tetragonal LiLaV2O7 in I-4m2, constrained to the LiLaNb2O7 lattice / AM05 / calculated band gap 0.17 eV